The reaction Si-C + H2S → Si-SH + H-C of one molecule with one Si-C bond in amorphous silicon oxycarbide with 9% C and no H (modelled as Si42C10O64) (at one 1.88 Å bond picked as typical, with the attacked Si bonded to 2 O and 2 C, and the leaving C to 4 Si at angles of 87°, 109° and 139° to the bond, with the molecule beside it, before it reacts) was studied in r²SCAN+rVV10 (remark: the glass is a bond-switching model), where its Si(attacked)–C(leaving) distance equals 1.88 Å, its interatomic distance from the attacked Si center to the S of the reacting molecule equals 4.40 Å, its distance between the S of the molecule and the transferred H equals 1.34 Å and its distance between the leaving C and the transferred H equals 5.19 Å.